Simulation summary

formula & space group & system & method & remark & result \\
\hline
La$_{5}$Pb$_{3}$P & No. 193 & r²SCAN geometry & r2SCAN+SOC & its Fermi surface is small, so slight doping could change this greatly & product ρλ of resistivity and mean free path (constant mean free path, along a) 417 ×10⁻¹⁶ Ω m²; product ρλ of resistivity and mean free path (constant mean free path, along c) 344 ×10⁻¹⁶ Ω m²; product ρλ of resistivity and mean free path (constant mean free path, from the conductivity's mean over directions) 389 ×10⁻¹⁶ Ω m² \\
wurtzite AlN containing 8.33 at.% lanthanum relative to total cations & - & (0001) film, -1% biaxial strain, one Al$_{44}$La$_{4}$N$_{48}$ SQS & r2SCAN+rVV10 & not checked against measurements & lattice constant a 3.148 Å; lattice constant c 5.107 Å \\
single Ag_ad on TiN(111) + 1 ML O (adlayer at the next N lattice positions) & - & - & RPBE & the same calculation in r2SCAN+rVV10 missed its lab check on barriers; an idealized termination & hopping diffusion barrier in the easiest direction 0.031 eV \\
wurtzite AlN containing 33.3 at.% indium relative to total cations & - & (0001) film, +3% biaxial strain, one Al$_{32}$In$_{16}$N$_{48}$ SQS & DFT-LDA & not checked against measurements & longitudinal sound speed along c at open circuit 7.86 km/s \\
H interstitial in amorphous In-Ga-Zn-O (In:Ga:Zn = 1:1:2) & - & -1 charge state, OH with O bonded to Zn×2 (1.99/2.19 Å) and In (2.28 Å), d(H···O) = 2.38 Å to the next O & r2SCAN meta-GGA & a learned potential made the glass; this method's wavenumbers just missed their lab check & harmonic O-H stretch wavenumber 3692 cm-1; O-H bond length 0.969 Å; Bader charge of H 0.58 e \\
free-standing HfO$_{2}$ slab (parent phase: monoclinic P21/c, orientation: (110), cation layers: 8) & - & 38 Å² surface cell, 3 HF added to each of the top and bottom faces & PBEsol on r2SCAN+rVV10 geometries & not checked against measurements & surface energy (mean of both faces, relative to the crystal and free HF at 0 K) -0.90 J/m²; energy relative to the bulk monoclinic (P21/c) phase and free HF at 0 K -266.1 meV per cation; energy change from the bare film (per HF taken up, negative if favorable) -1.915 eV \\
O-covered Ir(111) (0.25 ML, fcc sites, 2×2) & - & surface Ir atom (bonded to 9 Ir, and to O of the adsorbate; 1.2 Å below the adsorbate-free surface's top heavy atom) beside intact adsorbed acetone, surface coverage 0.98 nm⁻² & r2SCAN+rVV10 & - & shortest bond length Ir-Ir 2.72 Å; longest bond length Ir-Ir 2.74 Å; bond length Ir-O (to the adsorbate) 2.12 Å \\
SiH$_{2}$(OH)-SnH$_{3}$ (solvent: water) & - & before reaction begins at the bond denoted by the dash & ωB97M-V/SMD//B3LYP-D4 & - & Si-Sn Wiberg bond order (bond to the leaving group) 0.94; intrinsic atomic orbital charge on the central Si 0.81 e; intrinsic atomic orbital charge on the leaving Sn 0.49 e; HOMO energy -9.332 eV; LUMO energy (may be a diffuse state) 0.867 eV \\